crystal  space group  system  theory  result
(110)-oriented zincblende aluminum phosphide surface  -  d_slab = 17.5 Å  GGA-PBEsol  ionization energy 5.70 eV
MgSn5O6  Pm  2D sheet, N = 2 layers  PBE+D3(BJ)  hole mass (harmonic mean over directions) 1.718 m_e